DFT results

HISS predicts that O vacancy in the vicinity of the a-InGaZnO4/a-SiO2 interface (model no. 2) (0.5 Å deep in the a-SiO2 layer measured from interface 2, bonded to 1 Si and 2 Zn) (remark: one site in one model; one charge is only metastable; includes a wider rearrangement of the stack; not converged with the cell's size; the same calculation in HSE06 missed its lab check) has an E(+2/+1) − EV, with EV of amorphous InGaZnO4 of 3.60 eV.